| formula | space group | functional | remark | result |
|---|---|---|---|---|
| Tm4AsS3 | Cmmm | r2SCAN+rVV10 | 4f levels left out | calculated band gap 0.00 eV |
| Cu2 Hg1 Se2 Si1 Te2 | P1, no. 1 | DFT-r2SCAN | - | electronic permittivity by r2SCAN 11.85 |